HSE06 on r2SCAN geometries gives an O atom (bonded to 1 In and 2 Ga; 3.63 Å from the defect) at interstitial H (charge -1; as H on metal; nearest metals Ga at 1.6 Å, Zn at 2.0 Å, Ga at 2.7 Å, Ga at 2.8 Å and Zn at 3.0 Å) in a-InGaZnO<sub>4</sub> cooled at a rate of 3 × 10¹² K/s (remark: such values missed their lab check; a learned potential made the glass; usually not the lowest form at this charge) a ¹⁷O NMR quadrupolar coupling parameter C_Q of 5.39 MHz.